Ta (Im-3m), ruthenium hopping between interstitial positions by DFT-r2SCAN (remark: this method missed its lab check; a lower path may be missing) → highest transition-state energy, with the substitutional dopant as the zero of energy 4.53 eV